ilmenite-type calcium metaplumbate was studied in HSE06, where its calculated minimum direct band gap equals 3.06 eV and its calculated E_gap with SO coupling equals 2.84 eV.
A neutral V_{O} center in Cs5As3O10 (P41212) was studied in r2SCAN, where its total magnetic moment change ΔM upon vacancy formation equals 0.00 Bohr magnetons.
Ca6TiO8 (Fm-3m) was studied in HSE06, where its formation energy from the elements equals -3.09 eV atom⁻¹.
Within r2SCAN, the (10-11) face of InSiAsO6 (P312) (remark: may be polar) is found to have a surface formation energy of 1.31 J/m2.
Within r2SCAN+rVV10, the (010) surface of Li2ZnGeSe2S2 (Pmn21) (against: water) is found to have an ionisation potential from a semi-local functional of 5.89 eV and a semi-local DFT electron affinity (EA) of 3.46 eV.
Within r2SCAN, Ir2CsAs2 (I4/mmm) is found to have an incompressibility of 60 GPa.
Within r2SCAN, CrTbSi (P4/nmm) is found to have an incompressibility of 87 GPa.
Sc7Hf12ZrMo4N24 (C2) was studied in r2SCAN, where its formation energy from the elements equals -1.82 eV atom⁻¹.
The (001) face of ZnPd5Ni4Ti2 (P4/mmm) was studied in r2SCAN, where its surface formation energy equals 1.88 J/m2.
Al9InMg5Te20 (I-4) was studied in derived from HSE06, and from the study of doping limits (r2SCAN+rVV10, against HSE06's band edges), where its width of the Fermi-level window between the doping limits equals 0.92 eV.
Al2Cu2Te3S (C2) was studied in r2SCAN, where its ion-clamped dielectric constant (r²SCAN) equals 8.09.
GeSb4Se7 (P-3m1) was studied in vdW-DF-cx, where its elongation of the crystal's equilibrium form equals 1, its Wulff shape flatness equals 2.3, its surface area fraction of the dominant form on the equilibrium crystal shape equals 42 %, its mean specific surface energy of the Wulff polyhedron equals 0.32 J/m2, its formation energy of a 5-nanometer particle equals -0.184 eV atom⁻¹ and its sphericity Ψ of the equilibrium particle shape equals 0.83.
Nd3AsSe3 (R3c) was studied in HSE06 (remark: 4f levels left out), where its calculated minimum direct band gap equals 1.31 eV and its calculated E_gap with SO coupling equals 1.21 eV.
Within r2SCAN, the (211) face of Al4Zn7Cu6Se16 (I-43m) (remark: may be polar) is found to have a surface formation energy of 0.57 J/m2.
When ZrO2 (phase not stated) is measured, the formation enthalpy is -1080 kJ/mol, or -3.73 eV/atom (298 K). tetragonal zirconium(IV) oxide was studied in r2SCAN, where its formation energy from the elements equals -3.71 eV atom⁻¹.
TiBaN2 (Cmce) was studied in r2SCAN, where its net spin moment equals 0.00 μB per atom.
InSc3O6 (Ia-3) was studied in r2SCAN, where its ρ_calc equals 4.70 g/cc, its energy above the convex hull of competing phases equals 21 meV atom⁻¹ and its E_coh equals 6.49 eV atom⁻¹.
Within a learned potential, on slabs that it relaxed and DFT didn't, hafnon (hafnium(IV) silicate) is found to have an average surface energy of the equilibrium crystal shape from slabs relaxed with a machine-learned potential rather than DFT of 1.59 J/m2, a relative area of the predominant {hkl} family on the equilibrium crystal shape (ECS), from MLIP-optimized slabs without DFT reoptimization of 49 %, a flatness of the equilibrium crystal shape from slabs relaxed with a machine-learning potential rather than DFT of 1, an equilibrium crystal shape (ECS) elongation from MLFF-relaxed slabs without DFT relaxation of 1.56 and a Wulff shape sphericity (MLIP-relaxed slabs, no DFT relaxation) of 0.88.
FeMn2N3 (P-3m1) was studied in r2SCAN, where its incompressibility equals 180 GPa.
The (011) face of CdS2 (Pbca) was studied in r2SCAN+rVV10, where its surface formation energy equals 0.59 J/m2.
Within r2SCAN, Li2La6Y2Si6O26 (P-1) is found to have a formation energy from the elements of -3.35 eV atom⁻¹.
Ba3Ti2Ta2O12 (Pn-3m) was studied in HSE06, where its net spin moment equals 0.00 μB per atom.
Within r2SCAN, Cu2Si2As2SeS (Pm) is found to have a shear modulus μ of 42 GPa and a modulus of elasticity of 108 GPa.
Within r2SCAN+D4, LiRhP2O7 (P21) is found to have a ρ_calc of 3.73 g/cc and an energy above the convex hull of competing phases of -9 meV atom⁻¹.